BiGaSnTe (R3m), P substituting for Sn, 1 in 7 by r2SCAN+rVV10 → density of states within about 0.4 eV of the Fermi energy 0.157 states/eV per atom
Hf3S2SeTe3 (Cm), neutral missing Hf atom (v_Hf) (next to 3 S, 2 Se and 1 Te), 27-atom cell by DFT-LDA (remark: doubtful: the cell, or its vacuum, may be too small for this result) → density of states within about 0.4 eV of the Fermi energy 0.093 states/eV per atom
AlCuPt2 (P4/mmm), Cd substituting for Al (Cd_Al), 1 in 8 by BEEF-vdW → density of states within about 0.4 eV of the Fermi energy 0.246 states/eV per atom
Ca2TaPt3Ge4 (C222) by HSE06 hybrid DFT → density of states within about 0.4 eV of the Fermi energy 0.302 states/eV per atom
Sr3CaZn2 (P4/mmm), neutral N interstitial, 24-atom cell by r2SCAN meta-GGA → density of states within about 0.4 eV of the Fermi energy 0.721 states/eV per atom
Cu2GeS3 (Imm2), Sn substituting for Ge (Sn_Ge), 1 in 5 by DFT-LDA → density of states within about 0.4 eV of the Fermi energy 0.119 states/eV per atom
NbNa2F6 (P42/mnm), Sn substituting for Nb (Sn_Nb), 1 in 4 by r2SCAN meta-GGA → density of states within about 0.4 eV of the Fermi energy 0.653 states/eV per atom
AgNiMg2 (Fm-3m), neutral missing Ag atom (v_Ag), 32-atom cell by MS-PBEl → density of states within about 0.4 eV of the Fermi energy 0.433 states/eV per atom
RuTiBa2O6 (P4/mmm), neutral O self-interstitial (O_i), 30-atom cell by r2SCAN+D3(BJ)-ATM → density of states within about 0.4 eV of the Fermi energy 0.151 states/eV per atom, spin polarization near EF -58.97 %, total spin magnetic moment of the cell 6.064 Bohr magnetons, largest local magnetic moment (spin contribution) 1.270 Bohr magnetons
SnZnCrSe4 (Imma), Au substituting for Sn, 1 in 4 by DFT (PBEsol) → density of states within about 0.4 eV of the Fermi energy 0.324 states/eV per atom, spin polarization near EF 3.85 %, total spin magnetic moment of the cell 10.43 Bohr magnetons, largest local magnetic moment (spin contribution) 2.696 Bohr magnetons
La2Zn3AlGe4 (C222), Si substituting for Ge (site 1 of 3), 1 in 12 by DFT (PBEsol) → density of states within about 0.4 eV of the Fermi energy 0.433 states/eV per atom
UIrSn (P-62m) by HISS → density of states within about 0.4 eV of the Fermi energy 0.217 states/eV per atom, spin polarization near EF 22.64 %, largest local magnetic moment (spin contribution) 1.974 Bohr magnetons
AlAg (C2/m), neutral O interstitial defect (O_i), 24-atom cell by vdW-DF3-opt1 → density of states within about 0.4 eV of the Fermi energy 0.261 states/eV per atom
ordered LaTe0.5Se0.25S0.25 (P2/m) by DFT (PBEsol) → density of states within about 0.4 eV of the Fermi energy 0.534 states/eV per atom, shear modulus (VRH average) 32.72 GPa, Hill-averaged Young's modulus 84.95 GPa, Poisson's ratio (Hill) 0.298, longitudinal sound velocity vl (polycrystalline) 4.163 km/s, polycrystalline shear wave velocity 2.232 km/s
Sn3MgCa4 (C2/c), neutral Ca-on-Sn antisite defect (Ca_Sn) (next to 8 Ca and 2 Sn), 32-atom cell by DFT-LDA (remark: doubtful) → density of states within about 0.4 eV of the Fermi energy 0.280 states/eV per atom
Cu2Ag7 (R-3), Ni substituting for Cu (Ni_Cu), 1 in 8 by HSE06 hybrid DFT → density of states within about 0.4 eV of the Fermi energy 0.223 states/eV per atom
InHf4N3 (P63/mmc), neutral H interstitial defect (H_i), 48-atom cell by OFR2 (remark: doubtful) → density of states within about 0.4 eV of the Fermi energy 0.256 states/eV per atom
Ca2La4As3N2 (I4/mmm) by HISS → density of states within about 0.4 eV of the Fermi energy 0.192 states/eV per atom
Ag2Au (Immm) by HSE06 hybrid DFT → density of states within about 0.4 eV of the Fermi energy 0.248 states/eV per atom
BiSnInAu3 (R3), neutral missing Au atom (v_Au), 24-atom cell by HSE06 hybrid DFT → density of states within about 0.4 eV of the Fermi energy 0.361 states/eV per atom
Cu7Co5 (Cmmm) by HSE06 hybrid DFT → density of states within about 0.4 eV of the Fermi energy 0.252 states/eV per atom, spin polarization near EF -18.04 %, largest local magnetic moment (spin contribution) 2.123 Bohr magnetons
beta′-Mg9Si5, Ca substituting for Mg (Ca_Mg) (4-fold site), 1 in 18 by HSE06 hybrid DFT → density of states within about 0.4 eV of the Fermi energy 0.043 states/eV per atom
V5RuGa2 (P-4m2), Fe substituting for V (site 1 of 2), 1 in 20 by HSE06 hybrid DFT → density of states within about 0.4 eV of the Fermi energy 0.565 states/eV per atom
Zn3Cu2Hf3 (P-62m) by r2SCAN+rVV10 → density of states within about 0.4 eV of the Fermi energy 0.728 states/eV per atom